Relaxed structures from a DFT study of Zn on Ga's site at the Ga core of the 90° Shockley partial in GaSb (F-43m)

They can include metastable forms and reference structures, such as a clean host or a free molecule. Learned potentials proposed many of the starting structures, and made any amorphous part.

The defect in the dipole's cell (Ga287Sb288Zn, charge -1), relaxed in r2SCAN:
576
Lattice="21.2393 -21.3152 0.0118 23.7565 21.3152 -0.032 0 0 17.3492" pbc="T T T"
Sb 22.122 -18.208 0.012
Ga 24.599 -17.311 0.011
Sb 24.491 -14.654 0.007
Sb 16.976 -14.634 0.009
Ga 19.487 -13.745 0.012
Ga 26.958 -13.721 0.001
Sb 11.885 -11.091 0.019
Sb 19.445 -11.084 0.008
Sb 26.921 -11.079 -0.001
Ga 21.954 -10.202 0.006
Sb 29.427 -7.566 -0.005
Sb 21.981 -7.543 0.005
Ga 24.488 -6.655 0.003
Ga 31.917 -6.702 0.016
Ga 9.303 -6.62 0.015
Ga 16.995 -6.614 0.012
Sb 31.965 -4.051 0.015
Sb 9.205 -3.957 0.022
Sb 24.606 -3.994 0.001
Ga 4.148 -3.103 0.017
Ga 19.627 -3.123 0.01
Ga 27.116 -3.099 -0.006
Sb 20.002 -0.47 -0.006
Ga 1.232 0.449 0.035
Sb 22.85 3.099 -0.003
Sb 38.351 3.066 0.005
Sb 15.517 3.243 0.009
Ga 25.372 4.008 -0.003
Ga 40.849 4.023 -0.01
Ga 17.996 4.055 -0.002
Sb 33.097 6.607 0.023
Sb 18.066 6.688 0.006
Sb 25.496 6.666 -0.002
Ga 28.017 7.547 0.003
Ga 35.629 7.53 -0.006
Ga 20.549 7.565 -0.003
Sb 13.124 10.181 -0.018
Sb 20.574 10.212 0.002
Sb 28.06 10.211 -0.001
Ga 15.608 11.044 0.025
Ga 23.059 11.109 -0.007
Ga 30.578 11.098 0.012
Sb 23.022 13.765 -0.01
Sb 30.554 13.766 -0.004
Ga 18.053 14.574 -0.015
Ga 25.514 14.657 -0.012
Sb 25.408 17.314 -0.019
Ga 20.402 18.184 -0.016
Sb 3.773 -0.448 0.098
Ga 8.611 0.424 0.075
Ga 33.071 3.914 0.069
Sb 15.582 13.681 0.067
Ga 34.464 -3.261 0.188
Ga 14.975 0.675 0.297
Sb 34.983 -0.681 0.693
Ga 12.691 0.655 1.318
Sb 37.622 -0.654 1.919
Sb 13.236 -3.856 1.989
Sb 11.883 3.142 2.02
Sb 30.627 -11.103 2.144
Ga 13.183 -6.541 2.085
Ga 15.886 -3.064 2.12
Sb 31.101 -0.497 2.122
Sb 23.725 -0.446 2.15
Ga 26.273 0.459 2.094
Ga 42.513 0.474 2.14
Ga 7.036 4.05 2.12
Ga 14.287 4.151 2.137
Ga 9.42 7.585 2.095
Ga 24.12 18.195 2.148
Sb 18.39 -18.19 2.178
Ga 20.882 -17.292 2.182
Sb 20.755 -14.641 2.176
Sb 28.192 -14.626 2.152
Ga 15.66 -13.788 2.179
Ga 23.249 -13.755 2.173
Sb 15.653 -11.101 2.169
Sb 23.203 -11.1 2.17
Ga 33.126 -10.289 2.159
Ga 10.625 -10.156 2.191
Ga 18.181 -10.207 2.184
Ga 25.692 -10.204 2.171
Sb 33.113 -7.662 2.164
Sb 25.715 -7.552 2.169
Sb 10.64 -7.461 2.177
Sb 18.215 -7.54 2.186
Ga 20.74 -6.656 2.179
Ga 28.208 -6.674 2.161
Sb 5.453 -3.968 2.197
Sb 20.869 -3.993 2.182
Sb 28.302 -4.017 2.162
Ga 38.003 -3.269 2.167
Ga 30.795 -3.155 2.186
Ga 23.392 -3.097 2.171
Ga 7.962 -3.025 2.231
Sb 16.406 -0.435 2.231
Ga 18.897 0.437 2.194
Ga 5.088 0.454 2.249
Sb 4.599 3.098 2.168
Sb 19.146 3.096 2.17
Sb 26.633 3.106 2.152
Ga 36.935 3.864 2.167
Ga 21.639 3.997 2.168
Ga 29.203 3.968 2.161
Sb 29.294 6.643 2.162
Sb 36.886 6.573 2.155
Sb 21.76 6.654 2.167
Sb 14.349 6.76 2.172
Ga 31.839 7.508 2.205
Ga 16.845 7.559 2.175
Ga 24.257 7.561 2.167
Sb 16.853 10.192 2.189
Sb 24.302 10.221 2.166
Sb 31.869 10.203 2.178
Ga 19.328 11.087 2.171
Ga 26.806 11.116 2.165
Sb 19.289 13.734 2.17
Sb 26.786 13.779 2.161
Ga 21.762 14.636 2.161
Ga 29.295 14.682 2.167
Sb 21.651 17.289 2.15
Sb 23.774 20.853 2.158
Ga 35.587 -6.816 2.276
Sb 34.287 3.012 2.292
Sb 35.56 -4.185 2.375
Sb 7.678 -0.36 2.412
Ga 33.547 0.446 2.61
Sb 12.675 -0.382 3.861
Ga 12.095 -2.979 4.215
Sb 41.227 -0.463 4.245
Ga 29.87 0.449 4.243
Ga 38.653 0.454 4.202
Ga 10.679 4.099 4.217
Sb 10.657 6.73 4.25
Sb 22.131 -18.204 4.349
Sb 24.484 -14.658 4.342
Sb 16.972 -14.649 4.342
Ga 19.487 -13.763 4.345
Ga 26.963 -13.77 4.335
Sb 19.451 -11.105 4.343
Sb 26.909 -11.124 4.334
Ga 29.39 -10.255 4.319
Ga 14.398 -10.152 4.328
Ga 21.959 -10.216 4.34
Sb 21.991 -7.558 4.338
Sb 29.381 -7.623 4.329
Sb 14.414 -7.46 4.299
Ga 31.88 -6.85 4.333
Ga 24.492 -6.659 4.337
Sb 31.881 -4.232 4.329
Sb 24.613 -4.002 4.332
Ga 19.622 -3.09 4.346
Ga 27.115 -3.109 4.329
Sb 27.382 -0.453 4.303
Ga 1.251 0.458 4.327
Sb 15.436 3.096 4.276
Sb 22.865 3.102 4.333
Sb 38.32 3.098 4.32
Sb 8.21 3.223 4.323
Ga 17.922 3.979 4.332
Ga 25.39 4.005 4.324
Ga 40.845 4.008 4.307
Sb 18.034 6.634 4.341
Sb 25.513 6.67 4.328
Ga 20.521 7.529 4.334
Ga 35.63 7.513 4.335
Ga 13.127 7.6 4.338
Ga 28.036 7.563 4.327
Sb 13.117 10.223 4.342
Sb 20.558 10.182 4.333
Sb 28.087 10.236 4.327
Ga 23.043 11.092 4.334
Ga 30.611 11.147 4.337
Sb 23.009 13.748 4.33
Sb 30.622 13.835 4.328
Ga 18.052 14.596 4.347
Ga 25.499 14.642 4.326
Sb 25.383 17.297 4.319
Ga 20.408 18.201 4.314
Ga 24.609 -17.306 4.35
Sb 11.885 -11.102 4.353
Ga 16.964 -6.605 4.35
Ga 9.393 -6.497 4.355
Sb 39.215 -4.071 4.362
Sb 17.047 -3.933 4.361
Sb 9.419 -3.787 4.357
Ga 4.113 -3.118 4.352
Sb 3.758 -0.459 4.351
Sb 19.985 -0.441 4.419
Ga 15.16 0.421 4.384
Ga 22.534 0.45 4.359
Sb 30.433 3.065 4.358
Sb 33.092 6.596 4.406
Ga 15.618 11.03 4.367
Sb 15.602 13.658 4.407
Ga 34.29 -3.288 4.541
Ga 33.055 3.9 4.466
Ga 8.795 0.654 4.688
Sb 33.802 -0.694 5.065
Ga 11.08 0.64 5.69
Sb 31.151 -0.669 6.262
Sb 37.665 -0.502 6.434
Ga 42.493 0.457 6.42
Sb 11.821 3.133 6.369
Ga 9.431 7.569 6.439
Sb 18.362 -18.203 6.513
Ga 20.863 -17.31 6.517
Sb 20.744 -14.655 6.517
Sb 28.191 -14.617 6.52
Ga 23.24 -13.77 6.515
Ga 15.708 -13.738 6.51
Sb 15.677 -11.069 6.494
Sb 23.193 -11.114 6.512
Sb 30.632 -11.108 6.486
Ga 33.116 -10.251 6.521
Ga 10.626 -10.163 6.522
Ga 18.201 -10.195 6.507
Ga 25.683 -10.222 6.502
Sb 25.699 -7.573 6.506
Sb 33.107 -7.625 6.53
Sb 10.638 -7.468 6.522
Sb 18.232 -7.535 6.502
Ga 20.756 -6.657 6.505
Ga 28.192 -6.712 6.501
Ga 13.177 -6.55 6.492
Sb 28.256 -4.068 6.504
Sb 5.43 -4.003 6.509
Sb 20.881 -4 6.501
Sb 13.22 -3.86 6.481
Ga 30.744 -3.27 6.479
Ga 37.961 -3.167 6.51
Ga 7.929 -3.053 6.505
Ga 23.406 -3.102 6.502
Sb 23.75 -0.453 6.516
Ga 26.256 0.477 6.494
Sb 4.599 3.111 6.51
Sb 19.122 3.088 6.507
Sb 26.615 3.121 6.504
Ga 14.307 3.997 6.463
Ga 21.631 3.984 6.498
Ga 29.165 4.007 6.497
Ga 37.041 3.993 6.527
Ga 7.048 4.062 6.52
Sb 14.329 6.649 6.483
Sb 21.754 6.646 6.502
Sb 29.279 6.67 6.506
Sb 36.952 6.661 6.502
Ga 16.815 7.52 6.51
Ga 24.256 7.545 6.497
Ga 31.817 7.548 6.541
Sb 16.841 10.163 6.532
Sb 24.299 10.206 6.499
Sb 31.861 10.228 6.515
Ga 19.323 11.056 6.503
Ga 26.804 11.097 6.497
Sb 19.297 13.703 6.5
Sb 26.775 13.759 6.492
Ga 21.76 14.643 6.496
Ga 29.281 14.653 6.491
Sb 21.653 17.301 6.488
Ga 24.125 18.207 6.487
Sb 23.8 20.869 6.463
Ga 35.594 -6.803 6.58
Sb 35.566 -4.172 6.648
Ga 15.818 -3.01 6.553
Sb 7.339 -0.437 6.612
Ga 4.86 0.449 6.557
Ga 18.674 0.444 6.583
Sb 34.52 3.065 6.636
Sb 16.07 -0.348 6.738
Ga 35.237 0.492 6.944
Sb 11.079 -0.416 8.204
Ga 30.133 0.451 8.544
Sb 14.448 -7.511 8.642
Ga 11.722 -3.01 8.562
Sb 27.548 -0.457 8.596
Sb 41.385 -0.466 8.626
Ga 38.902 0.439 8.554
Sb 30.471 3.093 8.637
Ga 10.692 4.079 8.559
Sb 10.649 6.708 8.607
Ga 13.132 7.553 8.647
Sb 22.123 -18.208 8.688
Ga 24.6 -17.311 8.686
Sb 24.491 -14.655 8.683
Sb 16.976 -14.635 8.685
Ga 19.489 -13.75 8.686
Ga 26.959 -13.722 8.677
Sb 11.884 -11.092 8.696
Sb 19.448 -11.091 8.682
Sb 26.922 -11.08 8.675
Ga 14.41 -10.187 8.668
Ga 21.957 -10.206 8.68
Ga 29.413 -10.212 8.654
Sb 29.427 -7.566 8.67
Sb 21.986 -7.546 8.682
Ga 24.493 -6.657 8.677
Ga 31.917 -6.702 8.692
Ga 9.307 -6.618 8.693
Ga 16.99 -6.644 8.676
Sb 31.965 -4.051 8.691
Sb 39.206 -4.101 8.654
Sb 9.216 -3.955 8.694
Sb 17.107 -3.984 8.665
Sb 24.613 -3.996 8.676
Ga 4.146 -3.104 8.691
Ga 19.658 -3.112 8.676
Ga 27.121 -3.099 8.668
Sb 20.007 -0.462 8.68
Ga 1.231 0.448 8.709
Ga 22.518 0.453 8.66
Sb 8.272 3.102 8.658
Sb 22.851 3.101 8.673
Sb 38.351 3.066 8.68
Sb 15.515 3.229 8.677
Ga 33.072 3.914 8.744
Ga 17.994 4.049 8.678
Ga 25.373 4.009 8.672
Ga 40.849 4.021 8.665
Sb 33.098 6.607 8.698
Sb 18.064 6.683 8.68
Sb 25.497 6.667 8.673
Ga 28.019 7.549 8.677
Ga 35.629 7.529 8.669
Ga 20.547 7.562 8.672
Sb 13.124 10.181 8.656
Sb 20.572 10.209 8.676
Sb 28.062 10.212 8.673
Ga 15.607 11.044 8.7
Ga 23.058 11.108 8.667
Ga 30.58 11.1 8.687
Sb 15.582 13.681 8.742
Sb 23.021 13.764 8.664
Sb 30.557 13.769 8.67
Ga 18.052 14.574 8.66
Ga 25.513 14.657 8.662
Sb 25.406 17.314 8.655
Ga 20.401 18.184 8.658
Sb 3.772 -0.448 8.773
Ga 8.606 0.423 8.752
Ga 34.465 -3.261 8.863
Ga 14.953 0.666 9.023
Sb 34.983 -0.682 9.368
Ga 12.664 0.65 10.026
Sb 37.622 -0.654 10.594
Sb 13.239 -3.856 10.686
Sb 11.882 3.147 10.698
Sb 28.192 -14.626 10.827
Ga 23.249 -13.755 10.848
Sb 15.653 -11.102 10.848
Sb 23.202 -11.1 10.846
Sb 30.628 -11.103 10.819
Ga 33.126 -10.289 10.834
Ga 25.692 -10.204 10.846
Sb 33.113 -7.663 10.84
Sb 25.715 -7.552 10.845
Ga 28.208 -6.674 10.836
Ga 13.182 -6.542 10.776
Sb 28.302 -4.017 10.838
Ga 38.003 -3.269 10.843
Ga 15.889 -3.067 10.834
Ga 23.391 -3.097 10.84
Sb 31.101 -0.496 10.797
Sb 23.724 -0.445 10.828
Ga 26.272 0.459 10.769
Ga 42.513 0.474 10.814
Sb 4.599 3.098 10.844
Sb 19.146 3.096 10.849
Sb 26.633 3.106 10.827
Ga 36.935 3.864 10.842
Ga 7.036 4.05 10.796
Ga 21.639 3.997 10.845
Ga 29.203 3.968 10.835
Ga 14.29 4.146 10.811
Sb 29.294 6.643 10.837
Sb 36.886 6.573 10.831
Sb 21.76 6.654 10.842
Sb 14.35 6.757 10.841
Ga 9.42 7.584 10.771
Ga 16.846 7.558 10.849
Ga 24.257 7.561 10.841
Sb 24.302 10.221 10.84
Ga 19.328 11.087 10.845
Ga 26.806 11.116 10.839
Sb 19.289 13.733 10.844
Sb 26.785 13.779 10.835
Ga 21.762 14.636 10.835
Ga 29.294 14.682 10.842
Sb 21.651 17.289 10.824
Ga 24.12 18.194 10.822
Sb 23.774 20.853 10.834
Sb 18.39 -18.19 10.853
Ga 20.882 -17.292 10.857
Sb 20.755 -14.641 10.852
Ga 15.66 -13.788 10.855
Ga 10.625 -10.157 10.869
Ga 18.181 -10.207 10.851
Sb 10.639 -7.461 10.856
Sb 18.214 -7.54 10.861
Ga 20.74 -6.656 10.851
Sb 5.451 -3.969 10.867
Sb 20.868 -3.993 10.861
Ga 30.795 -3.155 10.862
Ga 7.96 -3.027 10.906
Sb 16.409 -0.438 10.928
Ga 18.898 0.438 10.885
Ga 5.088 0.454 10.924
Ga 31.839 7.508 10.88
Sb 16.853 10.191 10.863
Sb 31.869 10.203 10.853
Ga 35.587 -6.816 10.951
Sb 34.287 3.011 10.967
Sb 35.56 -4.185 11.051
Sb 7.677 -0.362 11.089
Ga 33.547 0.446 11.285
Sb 12.686 -0.397 12.552
Ga 12.084 -2.996 12.923
Sb 41.227 -0.463 12.92
Ga 29.868 0.448 12.918
Ga 38.653 0.454 12.876
Sb 15.438 3.097 12.948
Ga 10.679 4.099 12.897
Sb 10.658 6.729 12.925
Sb 22.131 -18.204 13.024
Ga 24.608 -17.306 13.026
Sb 24.484 -14.657 13.018
Sb 16.972 -14.648 13.018
Ga 19.485 -13.757 13.018
Ga 26.963 -13.77 13.011
Sb 11.885 -11.102 13.03
Sb 19.447 -11.097 13.018
Sb 26.908 -11.124 13.01
Ga 29.389 -10.255 12.994
Ga 21.956 -10.212 13.014
Ga 14.397 -10.141 13.005
Sb 21.986 -7.554 13.015
Sb 29.381 -7.622 13.004
Sb 14.418 -7.452 12.986
Ga 31.88 -6.85 13.008
Ga 24.487 -6.657 13.01
Ga 16.969 -6.575 13.015
Ga 9.388 -6.498 13.034
Sb 31.881 -4.233 13.005
Sb 39.216 -4.071 13.037
Sb 24.605 -4 13.008
Sb 9.408 -3.79 13.029
Ga 4.114 -3.118 13.025
Ga 19.587 -3.1 13.013
Ga 27.108 -3.109 13.003
Sb 3.759 -0.458 13.026
Sb 27.38 -0.454 12.979
Ga 22.522 0.446 13.036
Ga 1.251 0.459 13.002
Sb 22.864 3.099 13.009
Sb 30.432 3.064 13.032
Sb 38.32 3.099 12.995
Sb 8.211 3.221 12.998
Ga 17.922 3.981 13.012
Ga 25.387 4.003 12.999
Ga 40.845 4.009 12.982
Sb 18.035 6.636 13.015
Sb 25.512 6.669 13.002
Ga 20.521 7.531 13.009
Ga 35.63 7.515 13.01
Ga 13.129 7.597 13.011
Ga 28.034 7.561 13.001
Sb 13.118 10.221 13.015
Sb 20.559 10.183 13.008
Sb 28.086 10.234 13.002
Ga 15.619 11.03 13.041
Ga 23.043 11.092 13.009
Ga 30.609 11.145 13.012
Sb 23.01 13.749 13.004
Sb 30.619 13.832 13.002
Ga 18.052 14.596 13.022
Ga 25.5 14.642 13.001
Sb 25.384 17.297 12.993
Ga 20.409 18.201 12.989
Sb 17.026 -3.922 13.071
Sb 19.978 -0.448 13.107
Ga 15.171 0.423 13.095
Ga 33.054 3.9 13.141
Sb 33.092 6.596 13.081
Sb 15.603 13.658 13.082
Ga 34.29 -3.288 13.216
Ga 8.801 0.654 13.364
Sb 33.801 -0.694 13.74
Ga 11.085 0.635 14.368
Sb 31.15 -0.669 14.937
Sb 11.826 3.13 15.044
Sb 37.665 -0.502 15.109
Ga 42.493 0.458 15.095
Ga 14.312 3.998 15.138
Ga 9.431 7.57 15.114
Sb 23.801 20.869 15.138
Sb 18.362 -18.203 15.188
Ga 20.861 -17.307 15.191
Sb 20.742 -14.651 15.191
Sb 28.191 -14.617 15.195
Ga 23.239 -13.767 15.189
Ga 15.707 -13.733 15.185
Sb 15.677 -11.065 15.169
Sb 23.19 -11.111 15.187
Sb 30.632 -11.107 15.16
Ga 33.117 -10.253 15.195
Ga 10.619 -10.166 15.197
Ga 18.198 -10.181 15.182
Ga 25.68 -10.22 15.176
Sb 25.696 -7.571 15.181
Sb 33.108 -7.626 15.205
Sb 10.633 -7.476 15.197
Sb 18.221 -7.523 15.177
Ga 28.189 -6.712 15.175
Ga 20.745 -6.649 15.18
Ga 13.156 -6.522 15.167
Sb 28.252 -4.068 15.178
Sb 5.427 -4.003 15.184
Sb 20.864 -3.993 15.175
Sb 13.239 -3.852 15.16
Ga 30.741 -3.27 15.153
Ga 37.961 -3.167 15.184
Ga 7.924 -3.055 15.179
Ga 23.39 -3.104 15.177
Zn 15.794 -3.01 15.229
Sb 23.746 -0.455 15.191
Ga 4.862 0.449 15.232
Ga 26.251 0.475 15.169
Sb 4.599 3.111 15.184
Sb 19.128 3.089 15.182
Sb 26.613 3.119 15.178
Ga 21.632 3.988 15.173
Ga 29.162 4.005 15.171
Ga 37.041 3.994 15.201
Ga 7.048 4.062 15.194
Sb 14.33 6.65 15.158
Sb 21.756 6.649 15.177
Sb 29.277 6.668 15.18
Sb 36.953 6.662 15.177
Ga 16.815 7.522 15.185
Ga 24.257 7.547 15.172
Ga 31.813 7.545 15.216
Sb 16.842 10.164 15.207
Sb 24.299 10.207 15.173
Sb 31.857 10.224 15.19
Ga 19.324 11.057 15.177
Ga 26.804 11.097 15.172
Sb 19.298 13.703 15.175
Sb 26.774 13.758 15.167
Ga 21.761 14.643 15.171
Ga 29.28 14.653 15.165
Sb 21.655 17.302 15.163
Ga 24.127 18.207 15.162
Ga 35.595 -6.803 15.255
Sb 35.567 -4.172 15.323
Sb 7.34 -0.437 15.287
Ga 18.642 0.453 15.26
Sb 34.52 3.065 15.311
Sb 16.084 -0.39 15.415
Ga 35.237 0.492 15.619
Sb 11.077 -0.425 16.876
Ga 11.71 -3.031 17.194
Ga 38.902 0.439 17.229
Ga 30.131 0.451 17.219
Ga 10.694 4.079 17.231
Ga 14.409 -10.176 17.341
Ga 29.413 -10.212 17.328
Sb 14.453 -7.502 17.303
Sb 39.207 -4.1 17.329
Sb 17.089 -3.971 17.306
Sb 27.547 -0.457 17.27
Sb 41.385 -0.465 17.301
Ga 22.509 0.45 17.333
Sb 8.274 3.103 17.332
Sb 30.47 3.093 17.311
Sb 10.65 6.708 17.281
Ga 13.133 7.553 17.322
